Computed values

Crystal; Space group; Case; Theory; a-axis length [Å]; Lattice parameter c [Å]; Average of the 6 shortest interatomic distances from the doping site [Å]; Change in average atomic volume [%]
ordered Ba0.5Ca0.5S; P63/mmc, #194; Pb_Ca center, 1 in 8; DFT-r2SCAN; 4.234; 14.33; 2.991; 1.017